| formula | symmetry | functional | reflectance (450 nm) [%] | reflectance (550 nm) [%] | reflectance (633 nm) [%] | reflectance (650 nm) [%] |
|---|---|---|---|---|---|---|
| NiPd3P2 | Ibam | r2SCAN meta-GGA | 40 | 43 | 49 | 50 |
| hexagonal CaPd6Al4 | P-6m2 | r2SCAN meta-GGA | 48 | 52 | 59 | 60 |
| BaSn4 | I4/mmm | r2SCAN meta-GGA | 65 | 63 | 59 | 58 |
| orthorhombic La6YMg5 | Cmmm | r2SCAN meta-GGA | 58 | 58 | 63 | 63 |
| orthorhombic Zr2Ni3 | Fdd2 | r2SCAN meta-GGA | 55 | 59 | 59 | 59 |
| hexagonal ZrPd2Zn3 | P6/mmm | r2SCAN meta-GGA | 54 | 51 | 53 | 54 |
| rhombohedral La3Ni2Rh6Pt | R-3m | r2SCAN meta-GGA | 57 | 60 | 66 | 66 |
| tetragonal Ni4BP | P4/mmm | r2SCAN meta-GGA | 49 | 52 | 58 | 58 |
| tetragonal Pd5AuBi | P4/mmm | r2SCAN meta-GGA | 57 | 58 | 63 | 64 |
| rhombohedral BaPd2Al | R-3m | r2SCAN meta-GGA | 44 | 48 | 56 | 59 |
| cubic AgCo2Te4 | Fd-3m | r2SCAN meta-GGA | 43 | 42 | 47 | 49 |
| FePt2Zn | I4/mmm | r2SCAN meta-GGA | 53 | 56 | 54 | 54 |
| monoclinic Pd4Cu3Ge2 | C2/m | r2SCAN meta-GGA | 45 | 51 | 61 | 63 |
| monoclinic SrCuIn | P2_1/m | r2SCAN meta-GGA | 49 | 49 | 57 | 57 |
| rhombohedral Y3Pd8Zn | R3m | r2SCAN meta-GGA | 56 | 58 | 53 | 52 |
| ZnIn4 | I4/m | r2SCAN meta-GGA | 92 | 92 | 91 | 91 |